Simulation summary

r²SCAN+rVV10 run on Ba6PdP2 (C2/m, #12) finished: resistivity times mean free path along worst axis = 511 ×10⁻¹⁶ Ω m²
DFT-r2SCAN run on SrY (P4/nmm, #129) finished: resistivity times mean free path along worst axis = 70.6 ×10⁻¹⁶ Ω m², spin polarisation of current = -37 %
DFT-r2SCAN run on NiPt5Bi (P4/mmm, #123) finished: resistivity times mean free path along worst axis = 18.4 ×10⁻¹⁶ Ω m²
DFT-r2SCAN run on MgZr2C (R3m) finished: resistivity times mean free path along worst axis = 64.3 ×10⁻¹⁶ Ω m²
DFT-r2SCAN run on BiU2O2 (I4/mmm, #139) finished: resistivity times mean free path along worst axis = 69.1 ×10⁻¹⁶ Ω m², spin polarisation of current = 100 %
DFT-r2SCAN run on TaNi14Si (P4/mmm, #123) finished: resistivity times mean free path along worst axis = 18.6 ×10⁻¹⁶ Ω m², spin polarisation of current = 33 %
DFT-r2SCAN run on FeMoN2 (P6_3/mmc, #194) finished: resistivity times mean free path along worst axis = 316 ×10⁻¹⁶ Ω m²
DFT-r2SCAN run on La4GaN2 (Cmcm, #63) finished: resistivity times mean free path along worst axis = 60.8 ×10⁻¹⁶ Ω m²
DFT-r2SCAN run on MnAl3 (Pnma, #62) finished: resistivity times mean free path along worst axis = 20.5 ×10⁻¹⁶ Ω m², spin polarisation of current = 3 %
DFT-r2SCAN run on Ti2CoAl (I4/mmm, #139) finished: resistivity times mean free path along worst axis = 31.9 ×10⁻¹⁶ Ω m², spin polarisation of current = 27 %
DFT-r2SCAN run on Ca6Ga2Ge (Immm, #71) finished: resistivity times mean free path along worst axis = 148 ×10⁻¹⁶ Ω m²
r²SCAN+rVV10 run on Ba2CuGa (Cm, #8) finished: resistivity times mean free path along worst axis = 112 ×10⁻¹⁶ Ω m², spin polarisation of current = -8 %